First-principles data

I in an interstitial position (I$_\text{i}$) in Cd1 Mg4 Te5 (space group No. 156) was studied in r2SCAN+rVV10, where its E$_{bind}$ (single I interstitial) equals -1.72 eV, its relaxation volume of one I interstitial equals 36.5 Å³ and its total magnetic moment of the cell with one extra I atom relative to the pristine cell equals 1 Bohr magnetons.